NaRhSe₂ [R-3m] was studied in MACE-MPA-0 (machine-learned potential), where its bulk modulus equals 42 GPa. Sc₄IrAu [P4/mmm] was studied in HSE06, where its bulk modulus equals 87 GPa.